First-principles data

Crystal & Symmetry & Functional & Real part of the relative permittivity at 633 nm & Imaginary part of the relative permittivity at 633 nm \\
\hline
tetragonal Ag$_2$AuGeSe$_4$ & I-4 & r2SCAN+rVV10 & 4.0 & 5.2 \\
cubic La$_3$PbC & Pm-3m & r2SCAN & 6.3 & 13 \\
monoclinic Sr$_2$MgIn$_2$ & C2/m & r2SCAN & -6.0 & 15 \\
monoclinic Sc$_6$GaAs$_2$S$_3$ & C2/m & r2SCAN & 2.9 & 11 \\
orthorhombic ordered PtIn$_{0.5}$Al$_{0.5}$ & Pmmm & r2SCAN & -7.3 & 17 \\
La2PtAg & P4/mmm & r2SCAN & 2.5 & 15 \\
orthorhombic HfCu$_2$Zn$_2$ & Pmmn & r2SCAN & -7.5 & 12 \\
tetragonal CaYNi$_4$Si$_4$ & P4/mmm & r2SCAN & -3.2 & 8.9 \\
rhombohedral Sc$_4$Ag$_3$Ga & R-3m & r2SCAN & 0.45 & 11 \\
tetragonal TaVRu & I4mm & r2SCAN & 11 & 31 \\
orthorhombic NiPdPtAl & Pmmm & r2SCAN & -7.6 & 32 \\
hexagonal EuHgSn & P6$_3$mc & r2SCAN & 19 & 39 \\